Formula	Symmetry	System	Functional	Density of states within about 0.2 eV of the Fermi level [states/eV per atom]
AgCu2	P3112	(0001) slab, film thickness 13.0 Å	HSEsol	0.258
HfZr2Cu	P4/mmm	(1 1 0) slab, film thickness 8.9 Å	r2SCAN	1.191